Calculated properties

When Cs3Eu2Cl9 (space group P-3m1, no. 164) is calculated with PBEsol with Hubbard-I f levels, the theoretical Hubbard-I band gap, where it vanishes or is determined by a 4f level is 2.4 eV.